Calculated properties

potassium erbium telluride KErTe₂ (R3̄m) | HISS | net magnetization: 0.75 μB/atom
strontium iridium oxide SrIr₂O₆ (P3̄1m) | M06-SX | net magnetization: 0.00 μB/atom
InGaAlVAs₄ (Pm), uniaxial strain ε = +2.4% along [100] | DFT-LDA | net magnetization: 0.25 μB/atom
tetragonal diiron boride (I4/mcm) | WC | net magnetization: 1.21 μB/atom; vs observed: saturation moment per atom = 1.27 μB (CuAl2 type)
intermetallic Mn₂InAl (P4/mmm) | WC | net magnetization: 1.20 μB/atom
C15 TaCo2 (Fd-3m) | PBEsol+SOC | net magnetization: 0.22 μB/atom
NiAu (P4/nmm), at 4 GPa | LDA+SOC | net magnetization: 0.21 μB/atom
intermetallic FeAu₅ (Cmmm), cell parameters taken from PdAu₅ | r²SCAN+rVV10 | net magnetization: 0.56 μB/atom
L21 MnPd₂Sn | optB86b-vdW | net magnetization: 1.03 μB/atom; vs observed: saturation moment per atom = 1.06 μB (L21, spontaneous magnetisation at 4.2 or 5 K)
A-gadolinium oxide, biaxially strained by -3.6% in the (101̄0) plane | r2SCAN meta-GGA | net magnetization: 2.80 μB/atom
intermetallic Co₃Al (I4/mmm) | r2SCAN meta-GGA | net magnetization: 1.23 μB/atom
intermetallic WFe₂Ni (P4/mmm) | r²SCAN+SOC | net magnetization: 0.52 μB/atom
Ba2V3O9 (P21), +2.25% uniaxial strain along [001] | MS-PBEl | net magnetization: 0.07 μB/atom
Cs2RhClBr5 (I4mm) | DFT (PBEsol) | net magnetization: 0.11 μB/atom
MnGaSn (I4mm) | r²SCAN+SOC (remark: not the ground state) | net magnetization: 0.82 μB/atom
intermetallic CoPt₂Ni (P4/mmm) | r²SCAN+SOC | net magnetization: 0.95 μB/atom
intermetallic Mn₂Fe₄Al₃In₃ (I4/mmm) | DFT (PBEsol) (remark: doubtful: two programs disagree under PBEsol) | net magnetization: 0.98 μB/atom
manganese platinum fluoride MnPtF₆ (R3̄), uniaxial strain ε = +1% along [112̄0] | HISS | net magnetization: 0.00 μB/atom
Zn2VO4 (C2/m) | DFT (PBEsol) | net magnetization: 0.14 μB/atom
intermetallic Hf₂TiAl (Fm3̄m) | HSE06 hybrid DFT | net magnetization: 0.66 μB/atom
calcium manganese arsenide CaMn₂As₂ (P3̄m1), biaxially strained by +2% in the (0001) plane | DFT-LDA (remark: not the ground state) | net magnetization: 1.72 μB/atom
sodium ruthenium lead oxide NaRuPb₂O₆ (R3) | r²SCAN+rVV10 | net magnetization: 0.14 μB/atom
calcium iron copper oxide Ca₃FeCu₂O₆ (C2/m) | r2SCAN meta-GGA | net magnetization: 0.29 μB/atom
intermetallic FeCuAl (P4/nmm) | optB88-vdW | net magnetization: 0.65 μB/atom